cubic Au(111) contact on orthorhombic YCuS2(001)
functional: r2SCAN+rVV10 with HSE06 band edges
remark: this method failed a lab check: a barrier's change between two metals on one substrate
barrier height Φ_Bn: 0.997 eV
barrier height Φ_Bp: 1.65 eV

cubic Ta(100) contact on tetragonal CaWO4(001)
functional: r2SCAN+rVV10 with HSE06 band edges
remark: this method failed a lab check: a barrier's change between two metals on one substrate
barrier height Φ_Bn: 0.376 eV
barrier height Φ_Bp: 5.20 eV

cubic Mo(100) contact on cubic CsH(100)
functional: r2SCAN+rVV10 with HSE06 band edges
remark: this method failed a lab check: a barrier's change between two metals on one substrate
barrier height Φ_Bn: 0.185 eV
barrier height Φ_Bp: 3.04 eV

GdSi/Ga2AsSb(110) interface
functional: r2SCAN with HSE06 band edges
remark: this method failed a lab check: a barrier's change between two contacts on one III–V crystal; this method failed a lab check: a barrier's change between two nitrides or other such compounds on Si or Ge; 4f levels left out
barrier height Φ_Bn: 0.0496 eV
barrier height Φ_Bp: 0.362 eV

cubic Al(110) contact on tetragonal CuGaS2(101)
functional: r2SCAN+rVV10 with HSE06 band edges
remark: this method failed a lab check: a barrier's change between two metals on one substrate
barrier height Φ_Bn: 1.02 eV
barrier height Φ_Bp: 1.16 eV

orthorhombic MoP2(111) contact on orthorhombic Sb2S3(100), fit 2
functional: r2SCAN+rVV10 with HSE06 band edges
remark: this method failed a lab check: a barrier's change between two metals on one substrate
barrier height Φ_Bn: 0.558 eV
barrier height Φ_Bp: 1.23 eV

cubic Au(111) contact on tetragonal AgInTe2(110), fit 2
functional: r2SCAN+rVV10 with HSE06 band edges
remark: this method failed a lab check: a barrier's change between two metals on one substrate
barrier height Φ_Bn: 0.217 eV
barrier height Φ_Bp: 0.579 eV

P-3m1 TiTe2(0001) on F-43m BeTe(110)
functional: r2SCAN+rVV10 with HSE06 band edges
remark: this method failed a lab check: a barrier's change between two metals on one substrate
barrier height Φ_Bn: 1.76 eV
barrier height Φ_Bp: 0.628 eV

cubic Au(111) contact on tetragonal Ba2PbO4(112), fit 3
functional: r2SCAN+rVV10 with HSE06 band edges
remark: this method failed a lab check: a barrier's change between two metals on one substrate
barrier height Φ_Bn: 0.493 eV
barrier height Φ_Bp: 1.92 eV

Cr(110)/SrO-terminated SrTiO3(001) interface
functional: r2SCAN+rVV10 with HSE06 band edges
barrier height Φ_Bn: 0.321 eV

cubic YIr2(110) contact on orthorhombic Sb2S3(101), fit 2
functional: r2SCAN+rVV10 with HSE06 band edges
remark: this method failed a lab check: a barrier's change between two metals on one substrate
barrier height Φ_Bn: 0.670 eV
barrier height Φ_Bp: 1.11 eV

cubic Au(111) contact on trigonal La2O3(0001)
functional: r2SCAN+rVV10 with HSE06 band edges
remark: this method failed a lab check: a barrier's change between two metals on one substrate
barrier height Φ_Bn: 2.95 eV
barrier height Φ_Bp: 2.32 eV

cubic Al(100) contact on cubic La2Sn2O7(100)
functional: r2SCAN+rVV10 with HSE06 band edges
remark: this method failed a lab check: a barrier's change between two metals on one substrate
barrier height Φ_Bn: 0.769 eV
barrier height Φ_Bp: 3.67 eV

Fm-3m Pt(100) on P63mc GaN(10-10)
functional: r2SCAN+rVV10 with HSE06 band edges
remark: this method failed a lab check: a barrier's change between two metals on one substrate
barrier height Φ_Bn: 1.82 eV
barrier height Φ_Bp: 1.38 eV
expt.: Pt on GaN: Schottky barrier for electrons = 1 eV (film, n-type, MBE-grown, ideality factor 1.7-2.0, I-V), Schottky barrier for holes = 1.4 eV (chemically cleaned, air-exposed surface, SXPS)

hexagonal Nd(0001) contact on rhombohedral RbErO2(0001)
functional: r2SCAN+rVV10 with HSE06 band edges
remark: this method failed a lab check: a barrier's change between two metals on one substrate; 4f levels left out
barrier height Φ_Bn: 4.41 eV
barrier height Φ_Bp: 0.680 eV

tetragonal MoO2(001) contact on cubic Sc2O3(100)
functional: r2SCAN+rVV10 with HSE06 band edges
remark: this method failed a lab check: a barrier's change between two metals on one substrate
barrier height Φ_Bn: 1.75 eV
barrier height Φ_Bp: 3.94 eV

Rh(001)/LaPO4(010) interface
functional: r2SCAN+rVV10 with HSE06 band edges
barrier height Φ_Bn: 4.06 eV

cubic SmRh(110) contact on monoclinic Te2O5(10-1), fit 3
functional: r2SCAN+rVV10 with HSE06 band edges
remark: this method failed a lab check: a barrier's change between two metals on one substrate; 4f levels left out
barrier height Φ_Bn: 0.192 eV
barrier height Φ_Bp: 3.14 eV

cubic Al(110) contact on rhombohedral LaAlO3(10-14)
functional: r2SCAN+rVV10 with HSE06 band edges
remark: this method failed a lab check: a barrier's change between two metals on one substrate
barrier height Φ_Bn: 1.37 eV
barrier height Φ_Bp: 3.87 eV

Fm-3m ZrN(100) on P-3m1 HfS2(0001)
functional: r2SCAN+rVV10 with HSE06 band edges
remark: this method failed a lab check: a barrier's change between two metals on one substrate
barrier height Φ_Bn: 0.219 eV
barrier height Φ_Bp: 1.63 eV

Au/ZnSe(001) interface
functional: r2SCAN with HSE06 band edges
remark: this method failed a lab check: a barrier's change between two contacts on one III–V crystal; this method failed a lab check: a barrier's change between two nitrides or other such compounds on Si or Ge
barrier height Φ_Bn: 1.17 eV
barrier height Φ_Bp: 1.12 eV
expt.: Au on ZnSe: Schottky barrier for electrons = 1.36 eV (300 K), Schottky barrier for holes = 1.34 eV (interface Fermi level relative to valence band maximum)

Pt2Ge/BAs(001) interface
functional: r2SCAN with HSE06 band edges
remark: this method failed a lab check: a barrier's change between two contacts on one III–V crystal; this method failed a lab check: a barrier's change between two nitrides or other such compounds on Si or Ge
barrier height Φ_Bn: 1.32 eV
barrier height Φ_Bp: 0.439 eV

amorphous Ca0.8B0.2O1.1 on GaN
functional: r2SCAN with hybrid band edges
remark: a learned potential made the glass; this method failed a lab check: barrier for electrons
ΔE_c (Ca0.8B0.2O1.1 minus GaN): 1.48 eV

P6/mmm VB2(10-12) on P-421m BaS3(001)
functional: r2SCAN+rVV10 with HSE06 band edges
remark: this method failed a lab check: a barrier's change between two metals on one substrate
barrier height Φ_Bn: 0.729 eV
barrier height Φ_Bp: 1.72 eV

P6/mmm LaGa2(10-12) on Pm-3m SrZrO3(100), fit 2
functional: r2SCAN+rVV10 with HSE06 band edges
remark: this method failed a lab check: a barrier's change between two metals on one substrate
barrier height Φ_Bn: 0.971 eV
barrier height Φ_Bp: 3.88 eV

Zr/Si(111) interface
functional: r2SCAN with HSE06 band edges
remark: this method failed a lab check: a barrier's change between two contacts on one III–V crystal; this method failed a lab check: a barrier's change between two nitrides or other such compounds on Si or Ge
barrier height Φ_Bn: 0.360 eV
barrier height Φ_Bp: 0.759 eV
expt.: Zr on Si: Schottky barrier for electrons = 0.55 eV (n-type Si, contact is silicide formed by reaction of the metal), Schottky barrier for holes = 0.55 eV ((111) face, p-type, polycrystalline contact, photoresponse)

Zn(0001)/polar orthorhombic hafnia-structured ZrO2(110) interface
functional: r2SCAN+rVV10 with HSE06 band edges
barrier height Φ_Bn: 1.92 eV

R32 Ni3Se2(01-12) on Fddd Sc2Te3(001)
functional: r2SCAN+rVV10 with HSE06 band edges
remark: this method failed a lab check: a barrier's change between two metals on one substrate
barrier height Φ_Bn: 0.313 eV
barrier height Φ_Bp: 0.0157 eV

tetragonal TiAl3(101) contact on cubic BaSe(100)
functional: r2SCAN+rVV10 with HSE06 band edges
remark: this method failed a lab check: a barrier's change between two metals on one substrate
barrier height Φ_Bn: 0.310 eV
barrier height Φ_Bp: 2.36 eV

trigonal Ta2C(0001) contact on orthorhombic Zn2SnO4(101) [spinel (111)]
functional: r2SCAN+rVV10 with HSE06 band edges
remark: this method failed a lab check: a barrier's change between two metals on one substrate
barrier height Φ_Bn: -0.484 eV
barrier height Φ_Bp: 3.30 eV

NiGe on BeTe(110)
functional: r2SCAN with HSE06 band edges
remark: this method failed a lab check: a barrier's change between two contacts on one III–V crystal; this method failed a lab check: a barrier's change between two nitrides or other such compounds on Si or Ge
barrier height Φ_Bn: 1.76 eV
barrier height Φ_Bp: 0.648 eV

ML PtSe2 on a Pt(100) electrode
functional: r2SCAN+rVV10 with HSE06 band edges
remark: this method failed a lab check: a barrier's change between two contacts, against spectra
barrier height Φ_Bn: 1.12 eV
barrier height Φ_Bp: 0.619 eV